First-principles data

According to DFT-PBEsol, a (010) slab of monoclinic CoFe (space group P21/m) (d_slab = 5.9 Å) has a N(E) within ~0.2 eV of E_F of 0.947 states/eV per atom, a spin polarisation of the electronic states near the Fermi level of -64.14 % and a largest local magnetic moment (spin contribution) of 2.731 μB.
According to PBE+D3, the (10-11) surface of lonsdaleite (C) (space group P63/mmc) (8.7 Å film, hydrogen-capped) (remark: doubtful: it includes the strain energy of another functional's geometry) has a surface energy referenced to the bulk and molecular H2 of -0.887 J/m2.
At the DFT-PBEsol level, Sb at the Si position (site 2 of 3) in a sheet of HSi3 (substitution level 1/24) shows an energy of substitution of 1.1 eV.
According to vdW-DF, As at the Se position in trigonal HfS2Se2Zr (space group P-3m1) (substitution level 1/8) (remark: doubtful: it includes the strain energy of another functional's geometry) has an energy of substitution of 2.1 eV.
According to revPBE, monoclinic ordered GaP0.4As0.6 (space group Cm) has a directional harmonic mean hole mass ⟨1/m_h*⟩⁻¹ of 0.147 m₀.
At the DFT (r2SCAN) level, a (001) slab of monoclinic AuBi2PdSn6 (space group P2) (d_slab = 11.7 Å) shows a WF of 4.0 eV.
At the DFT-PBEsol level, tetragonal Al5Cu4Fe (space group P4/mmm) shows a ΔH_f of -0.3 eV/atom.
According to DFT (r2SCAN), an atomically thin sheet of rhombohedral OTl2 (space group R-3m) (layer count 4) has an average electron effective mass of 0.34 m₀.